Calculated properties

- La3 O1 Y1 (space group Pm-3m): MACE-MPA-0 (machine-learned potential) formation energy referenced to the Pm-3m phases of La4O and Y4O -25.03 meV per atom, Poisson's ratio ν_H in the Hill approximation 0.259, longitudinal sound speed in the polycrystalline material 3.933 km/s, transverse sound velocity v_t of the polycrystalline aggregate 2.244 km/s, Debye temperature derived from elastic moduli 244.8 K